{"formula": "SH/H co-terminated Ge(100)-(2×1), one of each per dimer, SH aligned on one side of the row", "case": "recoil ejection of H from the surface, topmost H, bonded to 1 surface S atom, initial velocity along the outward normal, 1.28 nm² supercell, T = 0 K", "xc": "r2SCAN molecular dynamics", "remark": "this method missed its lab check on differences between elements' cohesive energies; a weaker kick sends it skimming sideways, and might free it in the end; from the kinematics of one elastic head-on hit from behind, so not a sputtering threshold", "minimum He ion energy to give the threshold recoil [eV]": 6.91, "minimum Ne ion energy to give the threshold recoil [eV]": 24.5, "minimum Ar ion energy to give the threshold recoil [eV]": 46.3, "minimum Kr ion energy to give the threshold recoil [eV]": 94.6, "minimum Xe ion energy to give the threshold recoil [eV]": 147, "minimum electron energy to give the threshold recoil [keV]": 2.04}
{"formula": "bare NiSi(010), in the setting Pnma, whose b is the shortest axis", "case": "recoil ejection of Ni from the surface, surface-normal outward recoil, Ni with 3 Ni-Ni / 4 Ni-Si bonds to the surface, 0.03 Å below the topmost atom, lateral cell 1.13 nm², 0 K", "xc": "r2SCAN molecular dynamics", "remark": "not checked against measurements; from the kinematics of one elastic head-on hit from behind, so not a sputtering threshold", "minimum He ion energy to give the threshold recoil [eV]": 31.1, "minimum Ne ion energy to give the threshold recoil [eV]": 9.77, "minimum Ar ion energy to give the threshold recoil [eV]": 7.72, "minimum Kr ion energy to give the threshold recoil [eV]": 7.68, "minimum Xe ion energy to give the threshold recoil [eV]": 8.71, "minimum electron energy to give the threshold recoil [keV]": 171}
{"formula": "fluorinated rutile GeO2(110), with 5.6 terminal F and 5.6 bridging F per nm²", "case": "recoil ejection of F from the surface, topmost F, bonded to 1 surface Ge atom, initial velocity along the outward normal, 1.07 nm² supercell, T = 0 K", "xc": "r2SCAN molecular dynamics", "remark": "not checked against measurements; from the kinematics of one elastic head-on hit from behind, so not a sputtering threshold", "minimum He ion energy to give the threshold recoil [eV]": 9.17, "minimum Ne ion energy to give the threshold recoil [eV]": 5.28, "minimum Ar ion energy to give the threshold recoil [eV]": 6.03, "minimum Kr ion energy to give the threshold recoil [eV]": 8.75, "minimum Xe ion energy to give the threshold recoil [eV]": 11.9, "minimum electron energy to give the threshold recoil [keV]": 43.8}
{"formula": "(110)-oriented molybdenum with 7.2 × 10¹⁴ sulfur atoms/cm² added to its bare surface", "case": "recoil ejection of S from the surface, 0.84 nm² slab at 0 K, S launched along the outward normal from 0.01 Å below the top atom, 4 bonds to substrate Mo", "xc": "r2SCAN molecular dynamics", "remark": "this method missed its lab check on differences between elements' cohesive energies; from the kinematics of one elastic head-on hit from behind, so not a sputtering threshold", "minimum He ion energy to give the threshold recoil [eV]": 15.7, "minimum Ne ion energy to give the threshold recoil [eV]": 6.52, "minimum Ar ion energy to give the threshold recoil [eV]": 6.25, "minimum Kr ion energy to give the threshold recoil [eV]": 7.72, "minimum Xe ion energy to give the threshold recoil [eV]": 9.79, "minimum electron energy to give the threshold recoil [keV]": 83.5}
{"formula": "clean (111) surface of platinum", "case": "recoil ejection of Pt from the surface, outward normal kick, outermost Pt site with 9 Pt-Pt bonds to the surface, 0.80 nm² surface cell at 0 K", "xc": "r2SCAN molecular dynamics", "remark": "this method missed its lab check on differences between elements' cohesive energies; r2SCAN probably overstates the slab's magnetism; from the kinematics of one elastic head-on hit from behind, so not a sputtering threshold", "minimum He ion energy to give the threshold recoil [eV]": 94.9, "minimum Ne ion energy to give the threshold recoil [eV]": 22.0, "minimum Ar ion energy to give the threshold recoil [eV]": 13.2, "minimum Kr ion energy to give the threshold recoil [eV]": 8.89, "minimum Xe ion energy to give the threshold recoil [eV]": 7.77, "minimum electron energy to give the threshold recoil [keV]": 459}